Calculated properties

PBE+rVV10L predicts that the Pb3SeTe2(110) surface (I4/mmm) (t_film = 9.5 Å) has an E_vac − E_CBM of 3.78 eV. GGA-PBEsol predicts that the AlInCdO4(11-20) surface (R3m) (t_film = 6.6 Å) has an avg. NN distance r_NN of 1.963 Å, a separation of the film's two opposite outermost atomic planes of 5.679 Å and a shortest interatomic distance d_min of 1.781 Å.